DFT results

1. cleavage by aqueous H3PO4 of the Hf–N bond in a Hf(OH)3-NHHf(OH)3 cluster modeling the oxidized surface of hafnium nitride, 3 extra explicit H2O, [etchant] = 1 M, incoming ligand coordinates to the metal first: ωB97M-V/SMD//B3LYP-D4 (remark: this method missed its lab check; no saddle was found, so a constrained structure stands in for it; includes the metal's uptake of water; the metal may hold too few waters; forms with a further bridge, which can be much lower, were left out) electronic energy of the third saddle point (Hf-N breaking) relative to the separated-reactant limit -252.6 kJ mol⁻¹
2. the aqueous cleavage of the Sn-O bond of Sn(OH)3-OSn(OH)3 (a cluster model of SnO2) by HF, 6 further explicit waters, etchant at 1 mol/L, a path on which the metal first binds the new group: ωB97M-V/SMD//B3LYP-D4 (remark: this method missed its lab check; the vibrations don't confirm a saddle; includes the metal's uptake of water; the metal may hold too few waters; forms with a further bridge, which can be much lower, were left out) electronic energy of the third saddle point (Sn-O breaking) relative to the separated-reactant limit -179.3 kJ mol⁻¹